We ran r2SCAN on CdAg2Zn in C2/m and found that its density of states within about 0.4 eV of the Fermi level is 0.243 states/eV per atom and its highest zone-centre vibration of the computed cell is 173.4 cm⁻¹.
We ran PBEsol on Ir2CdGa in Cmmm and found that its density of states within about 0.4 eV of the Fermi level is 0.451 states/eV per atom and its highest zone-centre vibration of the computed cell is 236.4 cm⁻¹.
We ran r2SCAN on Sr2Zn4AlGaGe2 in Amm2 and found that its density of states within about 0.4 eV of the Fermi level is 0.223 states/eV per atom, its highest zone-centre vibration of the computed cell is 319.9 cm⁻¹ and its energy of mixing from SrZn2GaGe and SrZn2AlGe in the I4mm structure is 1.648 meV/atom.
When In4Sn in C2/m is calculated with HSE12, the density of states within about 0.4 eV of the Fermi level is 0.403 states/eV per atom.
When Zr8Co2NiPd in P422 is calculated with r2SCAN, the density of states within about 0.4 eV of the Fermi level is 1.156 states/eV per atom.
When FeCoNi2 in P4/mmm is calculated with WC, the density of states within about 0.4 eV of the Fermi level is 0.850 states/eV per atom, the spin polarisation near the Fermi level is -41.80 % and the largest spin moment on one atom is 2.705 μB.
When L10 AuPd in P4/mmm is calculated with HSE12s, the density of states within about 0.4 eV of the Fermi level is 0.448 states/eV per atom.
We ran HISS on Hg4RhNi in I4/mmm and found that its density of states within about 0.4 eV of the Fermi level is 0.299 states/eV per atom.
We ran r2SCAN on Sc2Ru3Ir in R-3m and found that its density of states within about 0.4 eV of the Fermi level is 0.910 states/eV per atom.
We ran r2SCAN on Y2CrN in C2/m and found that its density of states within about 0.4 eV of the Fermi level is 0.531 states/eV per atom, its spin polarisation near the Fermi level is 4.30 %, its highest zone-centre vibration of the computed cell is 403.8 cm⁻¹ and its largest spin moment on one atom is 4.171 μB.
We ran LDA on Ca10CuAg in I4/mmm (-2.4% biaxial strain in the (110) plane) and found that its density of states within about 0.4 eV of the Fermi level is 1.009 states/eV per atom, its energy relative to the unstrained cell is 5.628 meV/atom and its mean in-plane stress, positive in tension is -1.282 GPa.
When BaCuAg in Amm2 is calculated with optB88-vdW, the density of states within about 0.4 eV of the Fermi level is 0.435 states/eV per atom.
We ran HISS+SOC on Pb2Be4S3Se3 in P3m1 and found that its density of states within about 0.4 eV of the Fermi level is 0.144 states/eV per atom.
We ran HSE06 on ZrTi5C6 in P4/mmm and found that its density of states within about 0.4 eV of the Fermi level is 0.104 states/eV per atom.
We ran r2SCAN+SOC on MnP-type PtGe and found that its density of states within about 0.4 eV of the Fermi level is 0.262 states/eV per atom.
When Zr3NbTi4Ge4 in Amm2 is calculated with PBEsol, the density of states within about 0.4 eV of the Fermi level is 0.805 states/eV per atom, the shear modulus (Hill average) is 69.27 GPa, the Young's modulus (Hill average) is 179.1 GPa, the highest zone-centre vibration of the computed cell is 335.9 cm⁻¹, the energy of mixing from NbTiGe and ZrTiGe in the I4/mmm structure is -2.570 meV/atom and the Poisson's ratio (Hill average) is 0.293.
We ran BEEF-vdW on W8NbMo in P-1 and found that its density of states within about 0.4 eV of the Fermi level is 0.463 states/eV per atom and its energy of mixing from W4Mo and W4Nb in the I4/m structure is -1.362 meV/atom.
We ran PBEsol on MoSn3S6Se2 in C2/m and found that its density of states within about 0.4 eV of the Fermi level is 0.514 states/eV per atom, its shear modulus (Hill average) is 21.11 GPa, its Young's modulus (Hill average) is 52.75 GPa, its Poisson's ratio (Hill average) is 0.250, its longitudinal speed of sound in a polycrystal is 3.652 km/s and its transverse speed of sound in a polycrystal is 2.109 km/s.
When TaNb3Rh4In2 in Amm2 is calculated with r2SCAN, the density of states within about 0.4 eV of the Fermi level is 0.770 states/eV per atom, the highest zone-centre vibration of the computed cell is 249.8 cm⁻¹ and the energy of mixing from Ta2Rh2In and Nb2Rh2In in the I4/mmm structure is 1.507 meV/atom.
We ran rSCAN on B2 PtAl in Pm-3m and found that its density of states within about 0.4 eV of the Fermi level is 0.310 states/eV per atom.
When Cd3Ga3Bi3SeS2 in Cm is calculated with r2SCAN+rVV10+SOC, the density of states within about 0.4 eV of the Fermi level is 0.038 states/eV per atom.
When BaSr2ZrAl2O9 in P-3m1 is calculated with LDA, the density of states within about 0.4 eV of the Fermi level is 0.625 states/eV per atom.
When Ga2Al5As5Bi2 in R3m is calculated with PBEsol, the density of states within about 0.4 eV of the Fermi level is 0.105 states/eV per atom, the shear modulus (Hill average) is 29.62 GPa, the Young's modulus (Hill average) is 76.24 GPa, the elastic constant C11 is 104.3 GPa, the elastic constant C12 is 41.37 GPa and the elastic constant C13 is 33.21 GPa.
We ran LDA on NbReMo2Se8 in Pmm2 (+1.5% biaxial strain in the (010) plane) and found that its density of states within about 0.4 eV of the Fermi level is 0.436 states/eV per atom.